Task: estimate the r²SCAN result for La2IrPdC [P4/mmm, tetragonal].
Answer: 5d orbital population per La atom (occupied states) 2.0, La 5d-band center vs. E_F (occupied states) -2.50 eV, 4f orbital population per La atom (occupied states) 0.2, La 4f-band center vs. E_F (occupied states) -2.09 eV, 5d orbital population per Ir atom (occupied states) 7.6 and Ir 5d-band center vs. E_F (occupied states) -3.04 eV